DFT results

Compound; Symmetry; Case; Theory; VBM depth below vacuum [eV]
CsNaZnS2; -; (001) film, about 8 Å thick (on the ordered crystal's own axes), with Se for the outermost S; HSE06; 5.1
orthorhombic ordered Sn0.75Ge0.25O2 (010) surface; Immm; 9.9-Å-thick slab; r2SCAN; 7.4
CdHg2Zn2Se5; R3m; (11-20) surface, 6.3 Å film; PBEsol; 5.5
monoclinic Ag2CdSiS3Se (010) surface; Cm; 15.7-Å-thick slab; r²SCAN+rVV10; 6.1
monoclinic InAl2As3 (010) surface; Cc; 6.2-Å-thick slab; PBEsol; 5.2
monoclinic TaOI2; C2/m; ultrathin sheet, 2-layer; HISS; 5.9
orthorhombic LiAlSe2 (010) surface; Pna21; 8.3-Å-thick slab; PBEsol; 6.2
tetragonal SrCaSb (100) surface; I4/mmm; 4.8-Å-thick slab; TASK; 2.3
orthorhombic Cs2PdS2 (100) surface; Cmc21; 5.5-Å-thick slab; HSE12+SOC; 2.1
trigonal Sn3SeTe2 (11-20) surface; P-3m1; 8.7-Å-thick slab; r2SCAN; 4.7
rhombohedral Li2CaAg2As2 (10-11) surface; R-3m; 11.2-Å-thick slab; HSE06; 3.8
CdGePAs; Cc; (010) surface, 8.2 Å film; HSEsol; 5.6
monoclinic TeSe2; C2/m; ultrathin sheet, 3-layer; rVV10; 5.0
tetragonal Au2ZnAt4 (101) surface; I-42m; 17.1-Å-thick slab; PBEsol; 5.0
Mg2ZnTe3; Cc; (010) surface, 20.1 Å film; HSEsol; 6.2
tetragonal Pb3Sn2SeTe4 (110) surface; I4/mmm; 9.5-Å-thick slab; PBEsol; 4.2
monoclinic Al2S3 (100) surface; C2/m; 22.3-Å-thick slab; HSE12; 7.1
trigonal MgZn2O3 (10-10) surface; P-3m1; 10.4-Å-thick slab; r²SCAN+D3(BJ)-ATM; 5.3
orthorhombic K3H2F (100) surface; Immm; 3.9-Å-thick slab; LDA; 3.5
orthorhombic Y2ScN3 (010) surface; Immm; 4.8-Å-thick slab; HSE06; 3.5
orthorhombic LaTaN2O (010) surface; Pbcm; 5.6-Å-thick slab; HISS; 5.4
hexagonal CaHSBr (11-20) surface; P63mc; 10.8-Å-thick slab; HSE06; 6.9
tetragonal Be3ZnO4 (100) surface; I-42m; 10.0-Å-thick slab; r²SCAN+D3(BJ)-ATM; 7.0
Sc2AlNbO7; Cm; (010) surface, 4.4 Å film; HSEsol; 6.6